Calculated properties

optB88-vdW//r2SCAN+rVV10 predicts that the reaction O-H* + SiMe(NMe2)3 → O-SiMe(NMe2)2* + HNMe2 (SiMe(NMe2)3 = tris(dimethylamino)(methyl)silane) on amorphous HfO₂ with 6.7 OH per 100 Å² of surface (1.19 nm² surface unit cell) (remark: not checked against measurements; one patch of a glass that a learned potential made) has an energy of the adsorbed products relative to the separated reactants of -1.77 eV, a reaction energy between isolated reactants and isolated products of -1.12 eV, a reaction energy from the separated reactants to the separated products, with the surface annealed of -1.25 eV and an energy required to desorb the gaseous product of 0.65 eV. r2SCAN+rVV10//rev-vdW-DF2 predicts that the elementary step TiCl₃* + * → TiCl₂* + Cl* on C54-TiSi₂(111) with Si termination (remark: this method puts whole depositions too far uphill) has a ΔE_rxn (species adsorbed separately) of 0.05 eV. RPBE//r2SCAN+rVV10 predicts that the reaction H* + H* → H2(g) (recombinative desorption) at an adatom and the nearest rest atom (N-H and Al-H) on H-covered AlN(0001)-2×2 with N adatoms (1.00 nm² surface cell) (remark: not checked against measurements) has an energy of reaction including desorption of the gaseous product of 2.58 eV, a reaction energy (to the adsorbed products, before desorption) of 2.60 eV and a volatile by-product desorption energy of -0.02 eV. rev-vdW-DF2 predicts that the reaction Ru(dmbd)(CO)3* → Ru(CO)3* + dmbd* on Ru(10-11) (dmbd: 2,3-dimethylbutadiene) (remark: this method puts whole depositions too far uphill; a ligand is bound by another atom than usual) has a ΔE_rxn (species adsorbed separately) of -0.37 eV. RPBE//rev-vdW-DF2 gives the elementary step SiHI₂* → SiI₂* + H* at the Ni/Si-terminated (111) surface of NiSi (remark: not checked against measurements; the surface itself rearranges; a bond is so stretched that an adsorbate may be little more than its pieces) a ΔE_rxn (species adsorbed separately) of -0.70 eV. rev-vdW-DF2//r2SCAN+rVV10 gives the reaction MoCl5 → MoCl4* + Cl* at a full inhibitor layer of butylamine (bound by BuNH2 → C4H10N* + ½ H2; 6.1 per nm²), less one molecule per cell, on bare W(110) surface (1.48 nm² surface unit cell) (remark: not checked against measurements; other bonds change too; the inhibitors move aside, over an unknown barrier) an energy of the adsorbed products relative to the separated reactants of -3.09 eV. rev-vdW-DF2 on r2SCAN+rVV10 geometries predicts that the reaction Si-CH3 + HCl → Si-Cl + CH4 of one molecule with one Si-CH3 bond in organosilicate glass (SiCOH) with CH3/Si = 1/3 (Si₃₀C₁₀O₅₅H₃₀ model) (one bond chosen for product stability, 1.84 Å long, coordination 3 O + 1 C at the attacked Si and 3 H + 1 Si at the leaving C, angles to the bond at that C 111°, 111°, 111°) (remark: the same calculation in r2SCAN+rVV10 missed its lab check on reaction energies; the glass is a bond-switching model) has an E_products − E_reactants (free molecule and empty glass as reactants, byproduct removed to the gas phase) of -0.95 eV. optB88-vdW//rev-vdW-DF2 gives the reaction CH2CC* → CH2* + C2* on N-terminated ε-TaN(10-11) (remark: not checked against measurements) a ΔE_rxn (species adsorbed separately) of 0.00 eV. rev-vdW-DF2 on r2SCAN+rVV10 geometries predicts that the reaction Si-N + HF → Si-F + H-N of one molecule with one Si-N bond in Si₄₄N₆₂H₂₆ supercell representing amorphous SiN:H with 20 at% H (bond selected as typical, Si–N distance 1.8 Å, first shell of 4 N for the attacked Si and 3 Si for the leaving N, Si–N–Si angles involving the bond 113°, 140°) (remark: the same calculation in r2SCAN+rVV10 missed its lab check on reaction energies; the glass is a bond-switching model; the attacked bond doesn't fully break) has a reaction energy ΔE referenced to the isolated molecule and the bare glass, negative if favorable of 0.61 eV. RPBE//rev-vdW-DF2 predicts that the reaction Mo(N(CH3)2)N* → Mo(N(CH3)2)* + N* on Mo/N-terminated β-Mo2N(001) (remark: this method puts whole depositions too far uphill) has a ΔE_rxn (species adsorbed separately) of 0.64 eV. rev-vdW-DF2 gives the elementary step CHNH₂* + * → CNH₂* + H* on tetragonal MoSi₂(112) with Si termination (remark: not checked against measurements; the surface itself rearranges) a ΔE_rxn (species adsorbed separately) of -0.16 eV. rev-vdW-DF2//r2SCAN+rVV10 predicts that the reaction H* + H* → H2(g) (recombinative desorption) at the two atoms of the upper terrace's last dimer (Ge-H and Ge-H) on hydrogen-terminated Si(001)-2×1 surface with SB steps in the rebonded configuration (surface cell area 4.73 nm²) (remark: not checked against measurements) has an overall reaction energy, products separated of 1.11 eV, an energy of reaction to the adsorbed products (desorption not included) of 1.05 eV and an energy of desorption of the gaseous product of 0.06 eV. rev-vdW-DF2 predicts that CH₂NH₂(ads) → CHNH₂(ads) + H(ads) on HfSi(210) (Si termination, b < c < a setting) (remark: not checked against measurements) has a ΔE_rxn (species adsorbed separately) of -0.21 eV. RPBE//rev-vdW-DF2 predicts that CH₃C(O)₂CHC(CH₃)O* dissociation into CH₃C(CH)O* and CH₃C(O)O* on Rh(111) (remark: not checked against measurements) has a ΔE_rxn (species adsorbed separately) of -1.89 eV. r2SCAN+rVV10//rev-vdW-DF2 predicts that the reaction HCl* → Cl* + H* on Ir(111) precovered with 6.8 Cl per nm² (1.03 nm² cell) (remark: not checked against measurements; an adsorbed state may be short-lived) has a ΔE_rxn (species adsorbed separately) of -0.94 eV. ωB97M-V//r2SCAN+rVV10 gives the reaction [CHO2]* + Hf(NMe2)4 → NMe2* + [CHO2]Hf(NMe2)3 (Hf(NMe2)4 = tetrakis(dimethylamido)hafnium) at a full inhibitor layer of HCOOH (bound by HCOOH + OH* → CHO2* + H2O; 4.1 per nm²), less one molecule per cell, on amorphous SiO₂ with 4.1 OH per 100 Å² of surface (1.45 nm² surface unit cell) (remark: not checked against measurements; one patch of a glass that a learned potential made; the slab has a lower form) an energy of the adsorbed products relative to the separated reactants of -1.70 eV and a reaction energy between isolated reactants and isolated products of -1.04 eV.